In4AlAs2Sb3 (Imm2), (100) surface, 4.4 Å thick | r²SCAN | average distance from each atom to its closest neighbor: 2.644 angstrom | film thickness (nucleus to nucleus): 3.247 angstrom | minimum interatomic distance: 2.388 angstrom
ThTl2Au2Te4 (C2/m), Pb on the Tl site (Pb(Tl)), 1 in every 8 substituted | GGA-PBEsol | length of lattice vector a: 16.88 angstrom | cell parameter along the b axis: 4.561 angstrom | c lattice constant: 8.282 angstrom | ⟨d_NN⟩ (dopant site, 9-fold coordination): 3.456 angstrom | relative variation of the volume per atom: -0.596 %
Cu2GaAlTe4 (I-42m), Mn on the Cu site (Mn(Cu)), 1 in every 8 substituted | r²SCAN+rVV10 (remark: doubtful: the moment doesn't fit the electron count, so bands are partly filled on this k-mesh) | M_tot per cell: 4.75 Bohr magnetons | maximum spin magnetic moment on a single atom: 4.389 Bohr magnetons
Pt3Al (I4/mcm), Ge on the Pt site (Ge(Pt)) (site 1 of 2), 1 in every 24 substituted | r²SCAN | energy of substitution: 0.2 eV
TlCoBiCl6 (P312), (11-20) surface, 13.4 Å thick | r²SCAN | net magnetization: 0.3 μB per atom
Cd2Zn4S2Te3Se (Cm) | r²SCAN | V/N: 26 A^3/atom
CdSn3Zn2O6 (Cm) | vdW-DF-cx | computed maximum gap around the Fermi energy: 1.260 eV | computed energy separation between the highest filled and lowest empty states: 1.260 eV
La2SbSe (P4/mmm), neutral La-site vacancy (V(La)) (next to 2 Sb and 4 Se), calculated in a cell of 32 atoms | r²SCAN-L | N(E) within ~0.4 eV of E_F: 0.400 states/eV per atom
orthorhombic Sb2S3, Zn on the Sb site (Zn(Sb)) (5-fold site), 1 in every 16 substituted | PET-OMat-S+D3(BJ) (machine-learned potential) | energy of substitution: 0.1 eV
Ba3SrMg4 (P4/mmm), neutral Ba-site vacancy (V(Ba)) (14-fold site), 32-atom supercell, referenced to the pure elements | WC (remark: doubtful: it includes the strain energy of another functional's geometry) | energy of formation: 2.6 eV
PbSnSeTe (Pmm2), Sb on the Te site (Sb(Te)) (next to 4 Pb and 2 Sn), 1 in every 8 substituted | HSE | computed energy separation between the highest filled and lowest empty states: 0.000 eV
Sc7Ge2Te2 (Imm2) | HSE | N(E) within ~0.4 eV of E_F: 0.624 states/eV per atom